Simulation summary

Q: What does HSE06 give for ordered In2S2.5Te0.5 in C2/m?
A: The calculated lowest direct band-gap energy E_dir is 0.221 eV.

Task: estimate the PBEsol result for Ag1 K1 O2 Tl2 in Cm.
Answer: calculated lowest direct band-gap energy E_dir 0.932 eV

Q: What does r²SCAN give for Bi2 O7 Sr2 in Imma (-1.6% uniaxial strain along [001])?
A: The calculated lowest direct band-gap energy E_dir is 1.064 eV.

Task: estimate the PBEsol result for As2 Ga3 In1 P2 in R3m.
Answer: calculated lowest direct band-gap energy E_dir 0.167 eV

Task: estimate the HSE06 result for MgZnSSe in Pmm2 (+2% biaxial strain in the (001) plane).
Answer: calculated lowest direct band-gap energy E_dir 3.101 eV, energy relative to the unstrained structure 3.543 meV per atom and average of the two in-plane principal stresses (tension taken as positive) 1.301 GPa

Task: estimate the r²SCAN result for Al1 N3 Sc2 in I4/mmm (at 4.5 GPa).
Answer: calculated lowest direct band-gap energy E_dir 0.755 eV

Task: estimate the HSE06+D3 result for rhombohedral WS2 (+3.6% shear strain between [11-20] and [1-100]).
Answer: calculated lowest direct band-gap energy E_dir 2.406 eV, energy relative to the unstrained structure 7.479 meV per atom and σ_shear 3.693 GPa
In experiments on unstrained WS2 (3R, R3m), the smallest direct gap is 2.06 eV (77 K, A exciton transition energy, exciton binding not added).

Task: estimate the vdW-DF3-opt2 result for Zn3MoN4 in Pmn21 (-2% biaxial strain in the (001) plane).
Answer: calculated lowest direct band-gap energy E_dir 2.397 eV

Task: estimate the LDA result for β-ZrMo2O8 (-2.25% uniaxial strain along [001]).
Answer: calculated lowest direct band-gap energy E_dir 2.951 eV

Task: estimate the TASK result for Ba2 O3 Sr1 in Immm (-1.5% uniaxial strain along [010]).
Answer: calculated lowest direct band-gap energy E_dir 3.454 eV

Task: estimate the evGW0@r2SCAN result for Mg2SSe in R-3m (+1% biaxial strain in the (0001) plane).
Answer: calculated lowest direct band-gap energy E_dir 4.429 eV

Q: What does SCAN0 give for As1 Ga2 N1 in P-4m2?
A: The calculated lowest direct band-gap energy E_dir is 1.408 eV.

Task: estimate the GW (G0W0 from r2SCAN) result for ZrSn3S6Se2 in R-3m (on the lattice of TiSn3S6Se2).
Answer: calculated lowest direct band-gap energy E_dir 1.326 eV

Q: What does evGW0@r2SCAN give for cooperite (PtS) (+2% uniaxial strain along [100])?
A: The calculated lowest direct band-gap energy E_dir is 1.461 eV.
In experiments on unstrained PtS (tetragonal, B17, P42/mmc), the optical gap is 0.8 eV (polycrystal).

Task: estimate the PBEsol result for As2 Ba3 N8 O6 P4 in P-1 (+1.2% uniaxial strain along [001]).
Answer: calculated lowest direct band-gap energy E_dir 3.584 eV

Task: estimate the HSE06 result for As3 Ga5 P1 Sb1 in R3m (+1.5% uniaxial strain along [11-20]).
Answer: calculated lowest direct band-gap energy E_dir 0.318 eV

Task: estimate the r²SCAN result for Ga2AlAsTe3 in Cm.
Answer: calculated lowest direct band-gap energy E_dir 0.401 eV

Q: What does r²SCAN give for CuAlTe2 in I-42d (-3% biaxial strain in the (100) plane)?
A: The calculated lowest direct band-gap energy E_dir is 1.583 eV.
Experimentally, unstrained CuAlTe2 (I-42d) has a band gap of 2.06 eV (approximate).

Q: What does HSE06 give for La2 O6 Pb1 Ti1 in P21/c?
A: The calculated lowest direct band-gap energy E_dir is 3.118 eV.

Task: estimate the HSE06 result for Bi2 O2 Te1 in I4/mmm (+0.8% biaxial strain in the (001) plane).
Answer: calculated lowest direct band-gap energy E_dir 1.605 eV, energy relative to the unstrained structure 1.489 meV per atom and average of the two in-plane principal stresses (tension taken as positive) 1.472 GPa

Q: What does PBEsol give for Al2 As1 Ga1 In1 Sb3 in Pm (remark: doubtful: the gap is so narrow that the bands may be crossed or inverted)?
A: The calculated lowest direct band-gap energy E_dir is 0.129 eV.

Task: estimate the r²SCAN result for Cd1 F6 Hf1 in Fm-3m.
Answer: calculated lowest direct band-gap energy E_dir 6.979 eV

Task: estimate the PBEsol result for BeP in C2/m (remark: doubtful: the gap is so narrow that the bands may be crossed or inverted).
Answer: calculated lowest direct band-gap energy E_dir 1.705 eV

Q: What does HSE06 give for Ca2SeTe in P-6m2?
A: The calculated lowest direct band-gap energy E_dir is 3.253 eV.

Q: What does r²SCAN give for NaCd2AlSe4 in I-4 (at 2 GPa)?
A: The calculated lowest direct band-gap energy E_dir is 2.058 eV.

Q: What does HSE06 give for B2 Cd1 O6 Si1 in R-3 (on the lattice of CdB2GeO6)?
A: The calculated lowest direct band-gap energy E_dir is 5.808 eV.

Q: What does HISS give for LiC2HO2 in P-1?
A: The calculated lowest direct band-gap energy E_dir is 5.220 eV.

Task: estimate the DD-r2SCANH result for Bi1 I2 La1 O2 in P4mm.
Answer: calculated lowest direct band-gap energy E_dir 3.175 eV

Q: What does HISS+SOC give for Cu1 Hg2 In1 S3 Te1 in P1 (on the lattice of CuHg2GaTeS3)?
A: The calculated lowest direct band-gap energy E_dir is 1.165 eV.

Q: What does GFN1-xTB (tight binding) give for 2H-SiC in P63mc (+4.5% shear strain between [1-100] and [0001])?
A: The calculated lowest direct band-gap energy E_dir is 4.158 eV.
When unstrained SiC (3C, F-43m) is measured, the smallest direct gap is 6.0 eV (298 K).

Q: What does vdW-DF-cx give for LiZrRuAs in F-43m?
A: The calculated lowest direct band-gap energy E_dir is 1.182 eV.

Q: What does vdW-DF-C09 give for Sc3AlN4 in Pm-3m (at 8 GPa)?
A: The calculated lowest direct band-gap energy E_dir is 0.269 eV.